Simulation summary

rhombohedral lanthanum aluminum oxide, complex of an Al-site vacancy and a substitutional N impurity at the O site, C1 geometry, q = +1 by r2SCAN meta-GGA -> average distance between the defect N atom and 2 neighboring O atoms 1.361 Å, net integrated spin magnetization 1 μ_B
polar orthorhombic hafnium dioxide [Pca2<sub>1</sub>, No. 29], complex of a substitutional Ti impurity at the Hf site and a substitutional N impurity at the O site, C1-symmetric defect at the 3-fold O site, q = +3 by HSE06 at r2SCAN's lattice (remark: the structure may be metastable in r2SCAN) -> average distance between the defect N atom and 2 neighboring O atoms 1.422 Å